ZnSnN2 [P3m1] by revPBE+D3(BJ) -> minimum optical phonon frequency ω_min at the Γ point (imaginary modes negative) 92.62 cm-1
InGaN2 [No. 166], P = 4 GPa by PBEsol -> minimum optical phonon frequency ω_min at the Γ point (imaginary modes negative) 134.2 cm-1
HfNb3N4 [No. 44] by PET-OMat-S (machine-learned potential) (remark: without LO-TO splitting) -> ω_max(Γ) 641 cm-1
Sn4S5Se3 [No. 8] by r2SCAN (remark: doubtful: it includes the strain energy of another functional's geometry) -> ΔH_f -0.5 eV per atom
WMoO6 [P4/n] by TPSS -> calculated energy band gap 0.5 eV
rutile-type tungsten(IV) oxide by r2SCAN -> N(E) within ~0.2 eV of E_F 0.244 states/eV per atom
Ta2VMn [No. 10], biaxially strained by +1% in the (001) plane by PBE -> longest center-to-vertex distance in the Mn coordination polyhedron 3.172 Å, out-of-plane strain normal to (001) -1.006 %
Cs2PbO3 [No. 36], -1% strain applied along the [001] axis by AM05 -> calculated smallest direct gap 1.452 eV
CuAu-ordered AlInAs2 [P-4m2], -1.2% biaxial strain in the (001) plane by MACE-MPA-0 (machine-learned potential) -> E(ε) − E(0) 1.630 meV/atom, mean biaxial stress (tension positive) -0.828 GPa
BaSnHfZrO6 [No. 160] by PBE -> hole effective mass m_h* harmonically averaged over directions 1.251 m₀
Ca2AlTaO6 [No. 123] by PBE (remark: doubtful) -> hole effective mass m_h* harmonically averaged over directions 1.217 m₀
TiVSe2Te2, freestanding sheet, under an in-plane biaxial strain of -1% by PBEsol -> N(E) within ~0.2 eV of E_F 0.591 states/eV per atom, spin polarization ratio near the Fermi energy 32.58 %, maximum spin magnetic moment on a single atom 1.085 μ_B, E(ε) − E(0) 1.682 meV/atom, average in-plane stress σ_2D (+ tensile, − compressive) -0.732 N/m
cubic strontium titanium oxide [No. 221], +1% strain applied along the [001] axis by PET-OMAD-S (machine-learned potential) -> E(ε) − E(0) 0.987 meV/atom, uniaxial stress (+ tensile, − compressive) 2.670 GPa
Sr2MnNbO6 [No. 139] by PBE+U -> magnetization M 0.0 μ_B/atom
Ni2InAs [No. 31] by LDA -> atomic volume 14 Å³/atom
NbMo3C2N2 [No. 156], -0.8% strain applied along the [11-20] axis by PBEsol -> atomic volume 10 Å³/atom